Formula	Symmetry	System	Theory	Volume [Å³/atom]
Sn2CuAgNi4	R-3m, No. 166	+2.25% uniaxial strain along [0001]	PET-OMat-S (machine-learned potential)	14